With r²SCAN+rVV10, we obtain for RhSiSb (space group C2/m, monoclinic) an atomic volume of 19.3 Å^3/atom.
Calculations on Cs₃RbPb₂Sn₂ (space group C2, monoclinic) (start: r²SCAN) with G₀W₀@r²SCAN yield a G0W0-corrected r2SCAN minimum direct band gap of 1.72 eV and a G₀W₀/r²SCAN gap difference Eg(direct) − Eg(fundamental) of 0.19 eV.
With r²SCAN+rVV10, we obtain for MnCuZnP₂ (space group P2/m, monoclinic) a magnetic moment of 0.83 μB/atom.
With r2SCAN, we obtain for FeScGaIrO₆ (space group P3m1, trigonal) a maximum local magnetic moment of 3.59 Bohr magnetons, a saturation magnetisation μ_0M_s of 0.00 T and an E(lowest non-FM order) − E(FM) of -270.5 meV per magnetic atom.